Relaxed structures from a DFT study of an O vacancy holding one H in amorphous In-Si-Zn oxide (In:Si:Zn = 3:1:2)

They can include metastable forms and reference structures, such as a clean host or a free molecule. Learned potentials proposed many of the starting structures, and made any amorphous part.

A periodic cell (HIn30O84Si10Zn20, net moment 1 μB), relaxed in HSE06:
145
Lattice="12.2316 0 0 0 12.2316 0 0 0 12.2316" pbc="T T T"
Zn 7.446 10.074 0.013
Si 10.613 10.39 0.016
O 5.483 3.507 0.13
Zn 3.717 4.509 0.155
O 7.588 5.334 0.174
Zn 8.642 6.932 0.197
O 4.278 6.528 0.251
O 11.956 11.279 0.311
Zn 8.442 0.67 0.418
Si 11.687 4.341 0.47
O 9.162 10.929 0.468
O 10.492 3.256 0.608
Zn 11.24 0.973 0.748
O 2.939 2.665 0.656
O 11.211 5.82 0.749
O 10.834 8.946 0.74
O 1.414 7.525 0.753
In 5.106 1.606 1.017
O 0.899 1.278 1.146
O 6.767 0.467 1.42
O 0.729 3.977 1.394
O 3.744 12.116 1.524
Si 1.639 2.676 1.63
In 4.281 10.074 1.591
In 6.364 4.678 1.677
O 6.482 9.821 1.7
O 9.707 1.042 1.929
O 2.116 9.731 1.954
Zn 0.828 11.341 1.991
Zn 9.296 2.918 2.185
O 8.821 7.427 2.173
Si 1.474 8.233 2.208
O 4.149 4.614 2.32
In 4.17 6.672 2.351
O 7.525 3.399 2.781
Zn 6.996 8.185 2.807
In 10.327 8.932 2.904
O 6.207 6.324 2.989
O 4.508 8.58 2.993
In 6.965 11.395 3.032
O 2.263 7.086 3.094
O 11.427 10.829 3.134
O 2.037 2.634 3.163
O 0.204 8.428 3.176
O 4.802 1.922 3.279
In 3.533 0.301 3.636
O 10.195 4.014 3.612
In 9.361 5.94 3.577
O 8.78 10.362 3.603
In 9.966 12.2 3.725
O 1.556 12.103 3.836
In 3.65 3.706 4.146
O 5.095 11.222 4.106
O 11.196 1.628 4.175
O 7.918 0.635 4.304
In 6.63 2.314 4.313
Zn 0.694 10.236 4.284
O 10.401 7.452 4.47
Zn 0.882 1.811 4.557
O 6.762 8.645 4.693
Si 10.646 3.01 4.86
Zn 6.381 5.796 4.92
In 4.805 9.231 4.932
O 2.302 9.242 5.036
In 1.651 7.24 5.082
O 5.513 3.945 5.173
O 8.246 5.73 5.243
O 3.12 5.573 5.257
Zn 8.081 9.755 5.438
O 12.014 3.533 5.525
O 2.577 2.461 5.552
O 9.339 2.71 5.829
O 10.091 11.983 5.967
O 0.092 10.484 6.189
O 3.248 0.102 6.327
O 5.3 6.767 6.337
O 9.809 9.409 6.287
O 6.333 1.539 6.362
In 8.26 0.688 6.515
O 0.338 6.724 6.54
In 10.375 7.335 6.534
Zn 8.767 4.435 6.627
Si 3.853 6.043 6.645
Si 10.776 10.662 6.59
In 2.263 10.513 6.686
O 7.142 11.021 6.688
Zn 5.236 11.838 6.743
O 4.34 9.899 6.811
Si 2.737 1.581 6.879
Zn 0.035 4.637 7.036
O 2.88 7.21 7.244
In 5.634 3.325 7.349
O 10.408 5.308 7.295
O 1.282 1.347 7.546
O 7.145 4.68 7.579
O 4.121 4.896 7.746
O 3.846 2.165 7.869
In 6.67 6.62 8.106
H 10.706 10.762 8.077
O 8.623 7.245 8.238
Zn 4.004 8.606 8.303
O 1.929 9.542 8.436
In 0.916 7.641 8.489
O 11.066 8.011 8.46
O 8.483 0.287 8.633
O 0.933 3.922 8.575
In 6.972 10.472 8.72
O 5.159 11.781 8.781
O 5.961 8.563 8.914
Si 0.542 1.449 9.008
O 11.216 1.962 9.017
O 0.185 12.041 9.227
O 6.185 2.614 9.344
In 10.187 5.93 9.257
Zn 4.604 1.486 9.463
In 10.334 12.164 9.482
Zn 3.895 5.543 9.576
In 9.274 8.716 9.646
O 0.268 6.056 9.821
O 3.652 7.466 9.903
Zn 7.249 1.028 9.998
O 9.063 4.369 9.955
Si 1.01 4.582 10.025
O 5.893 5.755 9.951
O 1.529 1.856 10.199
In 0.942 10.408 10.152
O 0.941 8.452 10.605
O 10.629 10.217 10.581
In 10.025 2.784 10.717
O 2.496 4.747 10.691
In 4.652 11.092 10.728
In 7.029 4.061 10.775
O 6.82 11.266 10.755
O 9.965 7.184 10.925
In 5.596 7.6 11.025
O 12.142 3.987 11.137
O 2.558 11.215 11.051
O 10.247 0.831 11.321
O 4.46 0.912 11.281
O 7.997 2.173 11.372
O 7.538 8.311 11.412
Zn 2.744 7.893 11.56
In 2.376 0.878 11.774
In 11.847 7.421 11.838
O 4.447 9.323 11.846

A periodic cell (HIn30O84Si10Zn20, charge -1), relaxed in r2SCAN:
145
Lattice="12.2316 0 0 0 12.2316 0 0 0 12.2316" pbc="T T T"
Zn 7.45 10.05 0.014
Si 10.681 10.415 0.048
O 5.48 3.506 0.116
Zn 3.715 4.515 0.134
O 7.683 5.248 0.202
Zn 8.618 6.925 0.169
O 4.216 6.496 0.254
Zn 8.43 0.639 0.404
Si 11.659 4.345 0.425
O 9.182 10.918 0.393
O 11.966 11.352 0.445
O 10.508 3.219 0.612
O 11.113 5.815 0.647
O 2.942 2.702 0.661
O 1.344 7.515 0.745
Zn 11.233 1.03 0.773
O 10.889 8.969 0.781
In 5.074 1.607 1.029
O 0.885 1.36 1.162
O 0.736 4.068 1.338
O 6.776 0.533 1.463
Si 1.63 2.758 1.627
In 4.26 10.084 1.599
O 3.713 12.131 1.582
In 6.375 4.67 1.673
O 6.463 9.876 1.716
O 9.678 1.024 1.928
O 2.098 9.721 1.964
Zn 0.851 11.384 2.056
Zn 9.286 2.907 2.166
O 8.814 7.443 2.15
Si 1.461 8.216 2.196
O 4.191 4.606 2.322
In 4.201 6.67 2.355
O 7.569 3.456 2.831
Zn 7 8.223 2.773
In 10.329 8.91 2.932
O 6.252 6.337 2.987
O 4.535 8.58 3.002
O 2.28 7.066 3.055
In 6.954 11.426 3.061
O 1.996 2.748 3.171
O 0.232 8.385 3.238
O 11.44 10.797 3.199
O 4.809 1.937 3.306
In 9.286 5.903 3.528
O 10.222 4.011 3.583
O 8.77 10.36 3.598
In 3.563 0.301 3.73
In 9.971 12.192 3.735
O 1.556 12.133 3.853
O 11.21 1.628 4.145
In 3.664 3.728 4.152
O 5.116 11.207 4.188
O 7.937 0.648 4.327
In 6.653 2.343 4.34
Zn 0.725 10.224 4.3
O 10.403 7.378 4.431
Zn 0.894 1.841 4.555
O 6.798 8.605 4.696
Si 10.659 3.011 4.837
Zn 6.392 5.841 4.932
In 1.578 7.24 5.02
O 2.329 9.232 5.034
In 4.821 9.167 4.972
O 5.528 3.987 5.186
O 3.083 5.581 5.251
O 8.256 5.73 5.269
Zn 8.075 9.767 5.446
O 2.631 2.433 5.526
O 12.039 3.514 5.51
O 9.348 2.716 5.808
O 10.124 11.992 5.974
O 9.847 9.399 6.207
O 0.129 10.48 6.199
O 3.289 0.09 6.322
O 5.26 6.808 6.304
O 6.337 1.552 6.369
In 8.276 0.698 6.54
O 0.313 6.689 6.512
In 10.31 7.279 6.495
Zn 8.765 4.418 6.647
Si 3.821 6.061 6.634
Si 10.801 10.65 6.568
In 2.285 10.504 6.702
O 7.176 11.017 6.714
O 4.357 9.874 6.846
Zn 5.285 11.765 6.777
Si 2.764 1.57 6.87
Zn 0.042 4.634 7.018
O 10.42 5.25 7.305
O 2.852 7.218 7.259
In 5.63 3.323 7.364
O 1.289 1.364 7.496
O 7.146 4.679 7.597
O 4.119 4.908 7.729
O 3.841 2.166 7.891
In 6.664 6.63 8.118
O 8.649 7.198 8.127
H 10.704 10.743 8.054
Zn 3.996 8.601 8.346
O 11.091 8.044 8.393
O 0.979 3.948 8.536
In 0.936 7.616 8.462
O 1.961 9.541 8.459
O 8.511 0.382 8.652
In 7.131 10.406 8.803
O 5.203 11.779 8.796
O 5.931 8.524 8.949
Si 0.55 1.436 8.966
O 11.231 1.968 8.969
In 10.144 5.957 9.25
O 0.211 12.034 9.15
O 6.176 2.595 9.357
In 9.344 8.854 9.442
Zn 4.599 1.459 9.476
In 10.352 12.137 9.472
Zn 3.879 5.505 9.571
O 0.208 6.043 9.808
O 3.607 7.421 9.906
Zn 7.211 0.986 10.026
O 9.051 4.368 9.951
Si 0.988 4.582 10.001
O 5.87 5.714 9.965
In 0.904 10.387 10.148
O 1.538 1.854 10.16
O 0.961 8.404 10.577
O 10.873 10.246 10.626
In 10.024 2.76 10.67
O 2.465 4.748 10.69
In 4.625 11.066 10.718
In 7.03 4.036 10.779
O 6.777 11.296 10.838
O 9.887 7.31 10.856
In 5.529 7.573 11.042
O 12.117 3.951 11.098
O 2.514 11.213 11.07
O 10.303 0.826 11.31
O 4.418 0.906 11.296
O 8.008 2.142 11.377
Zn 2.696 7.882 11.563
O 7.364 8.234 11.65
In 2.33 0.888 11.785
In 11.79 7.442 11.783
O 4.35 9.3 11.858

A periodic cell (HIn30O84Si10Zn20, charge -1), relaxed in HSE06:
145
Lattice="12.2316 0 0 0 12.2316 0 0 0 12.2316" pbc="T T T"
Zn 7.434 10.041 0.018
Si 10.671 10.432 0.036
O 5.485 3.499 0.139
Zn 3.719 4.515 0.146
O 7.674 5.231 0.215
Zn 8.61 6.912 0.169
O 4.21 6.502 0.265
Zn 8.43 0.645 0.41
Si 11.667 4.357 0.413
O 9.168 10.928 0.363
O 11.942 11.363 0.462
O 10.512 3.239 0.607
O 11.13 5.827 0.628
O 2.944 2.702 0.662
O 1.338 7.528 0.747
Zn 11.232 1.04 0.774
O 10.867 8.987 0.769
In 5.082 1.596 1.024
O 0.893 1.371 1.142
O 0.742 4.074 1.322
O 6.77 0.516 1.458
Si 1.631 2.764 1.618
In 4.259 10.067 1.598
O 3.744 12.11 1.576
In 6.375 4.666 1.689
O 6.452 9.868 1.733
O 9.678 1.035 1.933
O 2.096 9.713 1.974
Zn 0.841 11.36 2.056
Zn 9.287 2.92 2.172
O 8.838 7.431 2.17
Si 1.45 8.215 2.202
O 4.191 4.613 2.335
In 4.184 6.67 2.358
O 7.544 3.422 2.822
Zn 7.016 8.21 2.779
In 10.326 8.924 2.928
O 6.229 6.341 2.978
O 4.496 8.578 3.01
O 2.261 7.06 3.062
In 6.949 11.423 3.055
O 1.984 2.765 3.162
O 0.208 8.389 3.215
O 11.425 10.802 3.211
O 4.806 1.925 3.294
O 10.221 4.02 3.587
In 9.332 5.923 3.555
O 8.768 10.368 3.592
In 3.565 0.294 3.696
In 9.959 12.2 3.734
O 1.572 12.125 3.834
O 11.203 1.629 4.148
In 3.664 3.711 4.144
O 5.111 11.216 4.18
O 7.923 0.634 4.328
In 6.642 2.327 4.339
Zn 0.705 10.212 4.306
Zn 0.893 1.827 4.535
O 10.395 7.416 4.461
O 6.794 8.632 4.69
Si 10.663 3.014 4.837
Zn 6.383 5.811 4.922
In 4.834 9.192 4.947
In 1.616 7.22 5.039
O 2.295 9.216 5.043
O 5.513 3.965 5.179
O 8.247 5.706 5.236
O 3.103 5.57 5.255
O 2.655 2.367 5.491
O 12.042 3.523 5.498
Zn 8.077 9.779 5.455
O 9.364 2.724 5.81
O 10.102 11.993 5.968
O 9.839 9.413 6.238
O 0.117 10.505 6.2
O 5.285 6.777 6.325
O 3.272 0.05 6.371
O 6.374 1.581 6.37
In 8.264 0.686 6.547
O 0.332 6.703 6.515
In 10.345 7.303 6.515
Zn 8.774 4.43 6.635
Si 3.844 6.041 6.639
Si 10.794 10.667 6.573
In 2.273 10.475 6.7
O 7.162 11.015 6.748
O 4.342 9.841 6.821
Zn 5.26 11.717 6.819
Si 2.769 1.548 6.864
Zn 0.034 4.632 7.017
O 10.424 5.279 7.31
O 2.869 7.192 7.262
In 5.644 3.322 7.365
O 1.29 1.393 7.49
O 7.15 4.68 7.588
O 4.125 4.888 7.732
O 3.856 2.156 7.863
In 6.684 6.616 8.133
O 8.661 7.196 8.136
H 10.715 10.767 8.058
Zn 4.019 8.57 8.327
O 11.105 8.063 8.39
O 1.944 9.523 8.449
O 0.965 3.942 8.538
In 0.935 7.614 8.468
O 8.536 0.385 8.65
In 7.14 10.381 8.828
O 5.181 11.765 8.817
O 5.947 8.506 8.945
Si 0.558 1.46 8.959
O 11.237 1.978 8.979
O 0.225 12.054 9.147
In 10.133 5.957 9.255
O 6.172 2.597 9.363
In 9.372 8.859 9.424
Zn 4.599 1.456 9.463
In 10.373 12.166 9.474
Zn 3.884 5.507 9.566
O 0.213 6.047 9.788
O 3.62 7.424 9.914
Zn 7.228 0.99 10.006
O 9.055 4.374 9.968
Si 0.987 4.587 9.993
O 5.879 5.711 9.974
In 0.911 10.396 10.127
O 1.548 1.869 10.15
O 0.949 8.418 10.579
O 10.885 10.273 10.618
In 10.026 2.771 10.679
O 2.462 4.754 10.678
In 4.616 11.082 10.736
In 7.029 4.028 10.796
O 9.893 7.32 10.845
O 6.763 11.282 10.828
In 5.519 7.567 11.044
O 12.116 3.965 11.089
O 2.5 11.235 11.06
O 10.314 0.846 11.304
O 4.409 0.912 11.297
O 8.014 2.14 11.366
Zn 2.69 7.886 11.561
O 7.329 8.212 11.695
In 2.325 0.909 11.767
In 11.784 7.469 11.79
O 4.348 9.317 11.856

A periodic cell (In30O85Si10Zn20), relaxed in r2SCAN:
145
Lattice="12.2316 0 0 0 12.2316 0 0 0 12.2316" pbc="T T T"
Zn 3.702 4.57 0.132
Si 10.604 10.409 0.135
O 5.45 3.514 0.188
Zn 8.604 6.928 0.195
O 9.086 10.977 0.213
Si 11.65 4.283 0.317
O 7.641 5.266 0.276
O 4.198 6.562 0.332
Zn 8.256 0.591 0.449
O 10.453 3.195 0.407
Zn 11.144 1.063 0.578
O 2.859 2.787 0.608
O 11.156 5.767 0.585
O 1.324 7.659 0.796
O 10.676 8.899 0.783
O 11.684 11.329 0.957
O 0.842 1.347 1.053
In 5.023 1.594 1.062
O 0.593 3.988 1.413
O 6.652 0.399 1.571
Si 1.574 2.739 1.606
O 6.468 9.744 1.646
O 3.55 12.191 1.552
In 6.305 4.706 1.741
In 4.353 10.147 1.708
Zn 1.309 11.577 1.72
O 9.607 1.131 1.793
Zn 9.206 3.035 1.93
O 2.249 9.814 1.955
O 8.744 7.352 2.218
Si 1.407 8.432 2.208
O 4.076 4.639 2.334
In 4.022 6.675 2.466
O 7.506 3.382 2.782
Zn 6.912 8.135 2.791
In 10.242 8.818 2.913
O 0.125 8.987 3.023
O 2.022 2.631 3.127
O 6.154 6.321 3.092
O 4.547 8.523 3.076
O 8.973 10.43 3.136
In 6.984 11.188 3.141
O 2.059 7.25 3.156
O 4.793 1.96 3.325
In 9.908 0.038 3.489
O 10.159 3.971 3.49
In 9.4 5.893 3.576
In 3.472 0.383 3.71
O 1.453 12.185 3.723
O 4.938 11.153 3.867
O 11.121 1.601 4.183
In 3.687 3.733 4.162
In 6.688 2.235 4.312
Zn 0.806 10.416 4.26
O 7.988 0.488 4.424
O 10.634 7.345 4.412
Zn 0.81 1.927 4.528
O 6.852 9.206 4.513
O 11.16 10.985 4.549
Si 10.572 3.02 4.783
Zn 6.46 5.714 4.97
In 4.771 9.292 4.972
O 2.349 9.381 5.052
O 5.58 3.935 5.178
O 3.27 5.714 5.17
In 1.721 7.357 5.2
O 8.331 5.883 5.304
O 11.942 3.564 5.449
O 2.517 2.61 5.523
O 9.249 2.767 5.747
Zn 8.051 9.807 5.805
O 3.307 0.198 6.118
Si 10.931 10.693 6.144
O 5.436 6.906 6.283
O 9.854 9.439 6.252
O 6.32 1.537 6.362
In 10.439 7.356 6.527
Zn 8.804 4.486 6.644
Si 3.99 6.162 6.581
O 0.402 6.725 6.593
O 0.187 10.273 6.602
In 8.341 0.799 6.654
Si 2.736 1.637 6.774
O 4.405 10.011 6.848
In 2.286 10.609 6.776
Zn 5.245 11.984 6.812
O 7.12 11.161 6.856
O 10.221 11.959 6.883
Zn 0.061 4.609 7
O 2.984 7.321 7.168
O 1.268 1.245 7.328
O 10.455 5.303 7.297
In 5.664 3.34 7.366
O 7.17 4.719 7.554
O 4.232 5.005 7.68
O 3.827 2.201 7.794
In 6.744 6.647 8.181
O 8.702 7.291 8.23
O 1.162 4.113 8.447
O 11.18 8.045 8.446
Zn 4.009 8.679 8.373
In 1.013 7.632 8.531
O 2.136 9.59 8.552
O 8.551 1.106 8.734
O 11.301 2.096 8.748
Si 0.484 1.34 8.787
In 6.746 10.497 8.838
O 4.916 11.839 8.827
O 5.943 8.557 8.945
O 0.087 11.968 9.013
O 8.792 10.488 9.111
In 10.192 12.035 9.17
In 10.198 5.874 9.278
O 6.052 2.682 9.41
Zn 4.461 1.56 9.466
Zn 3.942 5.531 9.538
In 9.55 8.736 9.621
O 1.617 1.78 9.846
O 0.226 6.039 9.85
O 3.64 7.435 9.917
Zn 7.099 1.032 10.045
O 9.011 4.34 9.951
Si 1.069 4.603 9.964
O 5.918 5.759 10.005
In 0.861 10.402 10.11
In 9.877 2.565 10.361
O 1.016 8.402 10.588
O 2.557 4.753 10.653
O 11.028 10.167 10.78
In 4.402 11.147 10.811
O 6.577 11.342 10.833
In 7.017 4.039 10.859
O 9.932 7.177 10.917
O 10.481 0.746 11.04
O 0.057 3.88 11.069
In 5.53 7.606 11.091
O 4.332 0.989 11.295
O 2.284 11.299 11.275
O 7.951 2.094 11.444
O 7.457 8.262 11.475
In 2.241 1.104 11.622
Zn 2.728 7.947 11.599
In 11.827 7.452 11.819
O 4.319 9.352 11.893
Zn 7.394 10.061 12.176

A periodic cell (HIn30O84Si10Zn20, charge +1), relaxed in r2SCAN:
145
Lattice="12.2316 0 0 0 12.2316 0 0 0 12.2316" pbc="T T T"
O 7.151 5.64 0.062
Si 10.551 10.523 0.074
O 9.025 11.075 0.129
O 5.475 3.403 0.175
Zn 3.748 4.548 0.191
O 10.504 3.352 0.346
Zn 8.621 6.917 0.266
Si 11.585 4.549 0.4
O 4.162 6.599 0.35
Zn 8.246 0.685 0.539
Zn 11.138 1.126 0.514
O 2.923 2.663 0.501
O 10.573 8.991 0.675
O 1.304 7.625 0.787
O 0.791 1.459 0.896
In 5.009 1.46 0.946
O 11.622 11.381 0.94
O 0.759 4.116 1.081
O 11.035 5.905 1.076
Si 1.601 2.792 1.443
Zn 1.401 11.429 1.383
In 4.45 9.857 1.539
O 3.957 11.921 1.551
In 6.308 4.68 1.708
O 6.573 9.712 1.677
O 6.753 0.514 1.785
O 9.704 1.142 1.829
O 2.374 9.733 1.933
Zn 9.369 3.03 1.988
O 4.139 4.632 2.225
O 8.816 7.332 2.212
Si 1.433 8.435 2.18
O 7.626 3.445 2.704
In 4.037 6.644 2.669
Zn 7.032 8.074 2.83
In 10.297 8.805 2.839
O 0.142 9.134 2.882
O 1.951 2.846 2.988
O 6.185 6.324 3.032
O 4.762 1.887 3.214
O 2.037 7.305 3.203
O 4.583 8.567 3.246
In 7.096 11.154 3.217
O 9.189 10.465 3.272
O 1.613 12.208 3.385
O 10.363 3.91 3.493
In 9.731 5.872 3.461
In 10.098 0.049 3.579
In 3.657 0.137 3.634
In 3.727 3.627 4.032
In 6.734 2.124 4.103
Zn 0.842 10.586 4.133
O 11.321 1.587 4.199
Zn 0.999 1.774 4.287
O 8.154 0.484 4.423
O 10.748 7.43 4.397
O 7.102 9.193 4.493
O 5.236 11.325 4.466
Si 10.755 2.995 4.828
Zn 6.665 5.58 4.825
O 3.506 5.664 4.843
O 5.673 3.862 4.999
O 11.44 11.166 4.997
O 8.525 5.823 5.12
In 1.694 7.568 5.234
In 5.089 9.189 5.157
O 2.082 9.612 5.201
O 2.579 2.4 5.361
O 12.07 3.591 5.517
O 9.411 2.69 5.736
Zn 8.357 9.809 5.781
O 5.658 6.901 6.051
O 6.405 1.548 6.215
Si 4.171 6.179 6.246
O 3.111 0.123 6.38
Zn 8.822 4.415 6.467
O 0.395 6.699 6.508
In 10.494 7.302 6.532
O 10.116 9.442 6.475
Si 11.113 10.783 6.553
Zn 5.375 11.99 6.553
In 8.366 0.786 6.657
O 3.239 7.419 6.693
Si 2.672 1.649 6.782
O 7.29 11.06 6.787
Zn 0.052 4.737 6.961
O 4.512 9.931 6.968
In 2.339 10.527 7.071
In 5.686 3.319 7.206
O 10.207 11.976 7.209
O 10.396 5.247 7.266
O 7.2 4.705 7.396
O 4.305 5.091 7.444
O 1.212 1.71 7.501
O 0.176 10.634 7.523
O 3.764 2.351 7.729
H 1.633 8.798 7.755
In 6.633 6.579 8.095
O 8.571 7.241 8.268
Zn 3.94 8.574 8.396
In 1.004 7.362 8.616
O 5.408 12.158 8.582
O 11.178 2.408 8.741
O 0.956 5.132 8.711
O 11.096 7.588 8.65
In 6.582 10.37 8.711
O 8.489 1.089 8.776
Si 0.387 1.772 8.9
O 5.824 8.4 9.023
In 9.947 5.774 9.212
O 2.829 10.385 9.173
Zn 4.472 1.547 9.305
O 5.983 2.76 9.289
Zn 3.843 5.525 9.32
O 8.598 10.32 9.255
In 9.962 11.855 9.359
O 3.054 7.277 9.557
O 0.698 0.385 9.705
In 9.334 8.548 9.775
Zn 6.866 0.875 9.9
O 5.732 5.738 9.898
O 1.224 2.78 10.001
O 8.78 4.334 10.035
In 0.885 10.446 10.093
In 9.546 2.478 10.185
Si 1.201 4.431 10.151
O 0.846 8.362 10.565
O 2.654 4.79 10.744
O 11.001 10.328 10.685
In 4.146 11.012 10.72
In 6.805 4 10.796
O 6.287 11.179 10.822
O 10.451 0.835 10.973
O 9.954 6.963 11.013
O 4.062 0.891 11.05
O 12.13 4.923 11.064
In 2 1.135 11.349
In 5.744 7.372 11.279
O 7.742 1.945 11.364
O 7.621 8.312 11.4
Zn 2.73 7.78 11.498
O 2.022 11.283 11.705
O 4.302 9.144 11.756
In 11.744 7.493 11.962
Zn 7.334 10.116 12.089

A periodic cell (HIn30O84Si10Zn20, charge +1), relaxed in HSE06:
145
Lattice="12.2316 0 0 0 12.2316 0 0 0 12.2316" pbc="T T T"
O 7.17 5.594 0.073
Si 10.553 10.535 0.061
O 9.023 11.068 0.098
O 5.485 3.383 0.185
Zn 3.755 4.529 0.194
Zn 8.626 6.886 0.26
O 10.53 3.358 0.382
Si 11.612 4.549 0.393
O 4.179 6.585 0.361
Zn 8.25 0.688 0.508
Zn 11.128 1.15 0.499
O 2.931 2.648 0.504
O 10.583 9.008 0.671
O 1.306 7.645 0.792
O 0.793 1.469 0.878
O 11.613 11.397 0.929
In 5.018 1.449 0.952
O 11.07 5.917 1.037
O 0.784 4.123 1.083
Si 1.609 2.79 1.436
Zn 1.386 11.424 1.386
In 4.439 9.852 1.563
O 3.967 11.914 1.554
O 6.745 0.471 1.726
In 6.306 4.663 1.711
O 6.554 9.704 1.691
O 9.691 1.147 1.818
Zn 9.377 3.036 2.012
O 2.364 9.738 1.958
O 4.147 4.631 2.241
O 8.835 7.326 2.211
Si 1.432 8.435 2.193
O 7.601 3.416 2.705
In 4.041 6.642 2.659
Zn 7.044 8.073 2.832
In 10.291 8.815 2.83
O 0.134 9.118 2.892
O 1.955 2.836 2.98
O 6.177 6.325 3.006
O 4.774 1.879 3.217
O 2.044 7.303 3.206
O 9.188 10.48 3.233
In 7.096 11.162 3.195
O 4.564 8.56 3.262
O 1.625 12.202 3.395
O 10.344 3.938 3.518
In 9.703 5.89 3.503
In 3.662 0.142 3.619
In 10.074 0.065 3.567
In 3.719 3.622 4.033
In 6.723 2.139 4.131
Zn 0.831 10.583 4.142
O 11.298 1.604 4.179
Zn 0.985 1.771 4.275
O 8.137 0.486 4.413
O 10.692 7.454 4.412
O 5.24 11.328 4.438
O 7.107 9.202 4.492
Si 10.745 3.002 4.835
Zn 6.613 5.58 4.811
O 3.504 5.662 4.86
O 5.644 3.852 5.013
O 11.417 11.188 4.981
O 8.464 5.787 5.098
In 5.106 9.214 5.144
In 1.738 7.564 5.238
O 2.053 9.604 5.222
O 2.58 2.382 5.348
O 12.061 3.583 5.525
O 9.41 2.694 5.746
Zn 8.352 9.809 5.798
O 5.653 6.894 6.066
O 6.428 1.564 6.223
Si 4.172 6.174 6.261
O 3.131 0.119 6.387
Zn 8.812 4.434 6.465
O 0.42 6.711 6.495
In 10.57 7.342 6.54
O 10.127 9.453 6.466
Si 11.117 10.797 6.538
In 8.371 0.78 6.65
Zn 5.385 11.993 6.559
O 3.242 7.408 6.716
Si 2.684 1.641 6.771
O 7.293 11.06 6.803
O 4.501 9.937 6.942
Zn 0.042 4.753 6.955
In 2.343 10.533 7.07
In 5.689 3.325 7.217
O 10.387 5.294 7.246
O 10.203 11.967 7.217
O 7.194 4.706 7.42
O 1.231 1.688 7.497
O 4.309 5.091 7.459
O 0.191 10.649 7.481
O 3.775 2.349 7.709
H 1.629 8.8 7.786
In 6.622 6.575 8.105
O 8.543 7.239 8.32
Zn 3.933 8.575 8.398
In 1.003 7.362 8.636
O 11.095 7.587 8.645
O 5.457 12.185 8.58
O 11.207 2.4 8.734
O 0.964 5.14 8.713
In 6.578 10.374 8.731
O 8.509 1.091 8.752
Si 0.41 1.761 8.894
O 5.819 8.409 9.005
In 9.923 5.791 9.195
O 2.835 10.39 9.179
Zn 4.463 1.544 9.297
O 5.966 2.778 9.299
Zn 3.846 5.532 9.332
O 8.594 10.312 9.27
In 9.953 11.843 9.361
O 3.049 7.279 9.578
O 0.717 0.382 9.709
Zn 6.869 0.915 9.85
In 9.302 8.541 9.794
O 5.739 5.749 9.916
O 1.255 2.77 9.978
O 8.804 4.329 10.031
In 9.555 2.473 10.135
Si 1.213 4.418 10.14
In 0.899 10.444 10.111
O 0.832 8.366 10.57
O 2.661 4.774 10.74
O 11.018 10.347 10.681
In 6.822 3.993 10.803
In 4.13 10.996 10.752
O 6.252 11.13 10.814
O 10.441 0.843 10.951
O 4.046 0.872 11.037
O 9.962 6.977 11.002
O 12.145 4.883 11.054
In 2.001 1.13 11.349
O 7.754 1.95 11.325
In 5.734 7.364 11.292
O 7.597 8.289 11.422
Zn 2.729 7.776 11.514
O 2.021 11.283 11.712
O 4.29 9.137 11.79
In 11.743 7.509 11.968
Zn 7.318 10.107 12.1
